r2SCAN+rVV10 gives Gd-doped polar orthorhombic HfO2 (Pca2₁) with Gd on 6.25% of cation sites and charge-compensating vacancies on 1.56% of O sites ((111) epitaxial film, -3% biaxial strain, alloy modeled by one Hf30Gd2O63 SQS) a mean polar displacement of the anions from their fluorite sites of 0.284 angstrom.